Calculated properties

Formula & Space group & Functional & Remark & E − E(Pmmn ordering) [meV atom⁻¹] \\
\hline
orthorhombic NiFe & Fmmm & GGA-PBE & doubtful: it includes the strain energy of another functional's geometry & -13.61 \\